crystal & space group & system & functional & DOS within ~0.2 eV of E$_{F}$ [states/eV per atom] \\
\hline
CsLaIrO$_{4}$ & I4mm & on the lattice of RbLaIrO4 & rSCAN & 0.578 \\